DFT results

RPBE//r2SCAN+rVV10 gives Si(111)-(2×2) adatom/rest-atom model + 7.8 HCl/nm² (adsorbed on the bare surface) (1.53 nm² cell) (remark: a rebuilt layer, which a real surface needn't reach; r2SCAN+rVV10 missed its lab check on level shifts) a shift of the vacuum level from the unmodified surface (against the potential deep in the slab) of 0.66 eV.